Computed values

compound, symmetry, method, remark, ω_max(Γ) [cm-1]
V2Te3, P-31c, PET-OMat-S (machine-learned potential), without LO-TO splitting, 219